Crystal & Case & Method & Remark & Result \\
\hline
amorphous SiO2 with 4.1 OH per nm² & B atom (bonded to 3 F, and to O of the surface) of intact adsorbed BF3, coverage 0.69 per nm² & PBEsol ΔSCF on r2SCAN+rVV10 geometries & its lab check passed, but had no case like this; one small patch, and a learned potential made the glass; the surface is metastable, as it has a lower form; at best metastable, as a reacted form is lower & boron 1s ionisation energy referred to the adsorbate-free surface's vacuum level after calibration against a single measured line 200.56 eV \\
Y,Ga-codoped t-ZrO$_2$ (P42/nmc) with 3.12% Y and 3.12% Ga on the cation sublattice and 1.56% of O sites vacant for charge compensation & zero pressure, one Zr$_{30}$YGaO$_{63}$ SQS & r²SCAN & not checked against measurements & orientationally averaged ε$_∞$ 5.00 \\
cubic diamond (C) & Pt substitutional, defect charge -1, spin moment 3 μ$_B$, phonon-electron scattering not included & HSE06 (partly with r2SCAN force constants) + T-matrix and Boltzmann transport & the same calculation in r2SCAN missed its lab check on dopants that give free carriers; leaves out scattering by the defect's spin or reorientation; rough, as it's largely extrapolated to long waves; from a small supercell, whose images affect the defect strongly & lattice thermal conductivity at 300 K for a defect concentration of 1 × 10²¹ cm⁻³ 91.4 W/m·K \\
non-crystalline In-Zn oxide of metal composition In:Zn = 1:3 & O atom (of those within 4 Å) whose 1s level changes most at an O vacancy holding one H (charge +1) & HSE06 ΔSCF on r2SCAN geometries & not checked against measurements; a learned potential made the glass; without the cell's charged background, about 0.2 eV higher per unit of positive charge; some sites aren't minima in HSE06; some sites include a lasting rearrangement of the glass & mean O 1s core-level binding-energy shift over 12 sites (relative to the O mean in the defect-free film) 0.17 eV; E$_b$(O 1s, lowest of 12 sites) − E$_b$(O 1s, defect-free film mean) -0.50 eV; maximum ΔE$_B$(O 1s) over 12 sites, referenced to the mean for O in the defect-free film 0.59 eV \\
α-PbO2-type TiO2 with 3 Si for Ti in 8 formula units & one quasi-random cell, stress-free, space group P1 & r2SCAN+rVV10 & not checked against measurements; the α-PbO2-type cell's phonons weren't tested & min(a, b, c) 4.409 Å; second-largest lattice parameter 4.699 Å; largest of the lattice constants a, b and c 5.349 Å; formula-unit volume 27.69 Å3; Δr$_{max}$ from ideal atomic positions 0.19 Å \\
one added water molecule (whole or as two hydroxyls) in amorphous In-Ga-Zn oxide (In:Ga:Zn = 3:1:2) & - & DD-PBE0 & a learned potential made the glass; not checked against measurements, and a related check on crystals missed & standard deviation over sites beside voids of the energy as two hydroxyls less that as the whole molecule 0.46 eV \\
gas-phase reaction Si(NMe2)2 → Si(NMe2) + NMe2 & - & a collision-limit estimate on PBE0-D3(BJ) & not checked against measurements & log10 of an upper bound on the high-pressure rate constant in s⁻¹ at 200 °C -16.8; log10 of an upper bound on the high-pressure rate constant in s⁻¹ at 300 °C -10.5; log10 of an upper bound on the high-pressure rate constant in s⁻¹ at 400 °C -6.1 \\
transition state of the gas-phase ligand exchange Ru(CH3)Cp(CO)2 + Si2H6 → RuHCp(CO)2 + CH3SiH2SiH3 & singlet-state reaction & ωB97X-D3(BJ) & - & absolute frequency of the imaginary mode 193 cm^-1; Ru–Si bond length (additional bond between the reactants) 2.48 Å; Ru-Si Mayer bond order (extra bond between the reactants) 0.52; total Hirshfeld charge of the reactant 1 fragment 0.15 e \\